Calculated properties

formula & space group & functional & result \\
\hline
GaZr$_{4}$Ge$_{7}$ & #119 & r²SCAN & permittivity at 633 nm (ε1) 7.8; permittivity at 633 nm (ε2) 27 \\
RhRu$_{2}$YB$_{2}$ & #65 & r²SCAN & permittivity at 633 nm (ε1) 0.33; permittivity at 633 nm (ε2) 13 \\
AlBaF$_{6}$ & #166 & r²SCAN & permittivity at 633 nm (ε2) 0.16 \\
ZnIrMg$_{2}$ & #59 & r²SCAN & permittivity at 633 nm (ε1) -6.8; permittivity at 633 nm (ε2) 20 \\
Ir$_{3}$La$_{4}$ & #166 & r²SCAN & permittivity at 633 nm (ε1) 0.80; permittivity at 633 nm (ε2) 21 \\
Ga$_{2}$Ag$_{2}$Sr & #139 & r²SCAN & permittivity at 633 nm (ε1) -18; permittivity at 633 nm (ε2) 11 \\
Al$_{2}$Hf$_{3}$ & #136 & r²SCAN & permittivity at 633 nm (ε1) -0.42; permittivity at 633 nm (ε2) 14 \\
Zr6Ga2B & P-62m & r²SCAN & permittivity at 633 nm (ε1) -3.5; permittivity at 633 nm (ε2) 19 \\
Rh$_{2}$Ca & #227 & r²SCAN & permittivity at 633 nm (ε1) -17; permittivity at 633 nm (ε2) 18 \\
PtMo$_{5}$Nb$_{6}$ & #71 & r²SCAN & permittivity at 633 nm (ε1) -11; permittivity at 633 nm (ε2) 33 \\
BaPdCuAl & R3m & r²SCAN & permittivity at 633 nm (ε1) -6.3; permittivity at 633 nm (ε2) 8.5 \\
Nb$_{3}$YBa$_{4}$O$_{12}$ & #229 & r²SCAN & permittivity at 633 nm (ε1) 2.4; permittivity at 633 nm (ε2) 0.21 \\
RhTiZr & #74 & r²SCAN & permittivity at 633 nm (ε1) -0.09; permittivity at 633 nm (ε2) 26 \\
La$_{6}$P$_{3}$SeS$_{2}$ & #12 & r2SCAN+rVV10 & permittivity at 633 nm (ε1) 4.3; permittivity at 633 nm (ε2) 0.77 \\
Au$_{2}$Cs$_{3}$Br$_{7}$ & #139 & r2SCAN+rVV10 & permittivity at 633 nm (ε1) 0.46; permittivity at 633 nm (ε2) 1.1 \\
In$_{4}$Hf$_{3}$ & #127 & r²SCAN & permittivity at 633 nm (ε1) 6.1; permittivity at 633 nm (ε2) 25 \\